Calculated properties

At the TPSS level, rhombohedral Al₃Ga₂As₅ [R3m, no. 160] shows a me* of 0.08 m0.
According to r2SCAN+SOC, LaV2Si2C [P4/mmm] has a V/N of 15 Å3/atom.
According to GGA-PBEsol, monoclinic Li₃K₂I₅ [C2/m, no. 12] has a V/N of 33 Å3/atom.
According to vdW-DF-C09, hexagonal TiZr [P6̄m2, no. 187] (1 + 1 superlattice) has a density of states within about 0.4 eV of the Fermi energy of 1.269 states/eV per atom.
According to r²SCAN, Ti2TaIn [P4/mmm] has a density of states within about 0.2 eV of the Fermi energy of 0.900 states/eV per atom, an average vF of 3.420 10⁵ m/s, a GH of 56.97 GPa, an E_VRH of 148.5 GPa, an elastic stiffness c11 of 168.1 GPa and an elastic stiffness c12 of 124.7 GPa.
At the HSEsol level, orthorhombic TaWGeSi₃ [Amm2, no. 38] shows a V/N of 14 Å3/atom.
According to DFT-LDA, trigonal Al₂In₄AsP₅ [P3m1, no. 156] has a me* of 0.07 m0.
According to PET-OMat-S (machine-learned potential), monoclinic SnGe [C2/m, no. 12] (at 2 GPa) (remark: without LO-TO splitting) has a maximum zone-center phonon frequency (no LO-TO splitting) of 263 1/cm.
According to GGA-PBEsol, Ta8Hg [I4/mmm] has a wavenumber of the lowest-lying optical phonon at the Brillouin zone centre (negative if imaginary) of 74.62 1/cm.
At the HISS level, orthorhombic GaAl₃P₂As₂ [Amm2, no. 38] (+0.8% uniaxial strain along [100]) shows a calculated minimum direct band gap of 2.392 eV.
At the vdW-DF3-opt2 level, tetragonal WNb₃Ta₄ [P4/mmm, no. 123] shows an E_form of 0.0 eV per atom.
At the r²SCAN level, tetragonal Au₄Nb [I4/m, no. 87] (-2.4% uniaxial strain along [001], other dimensions held) (remark: without LO-TO splitting) shows a maximum zone-center phonon frequency (no LO-TO splitting) of 169 1/cm.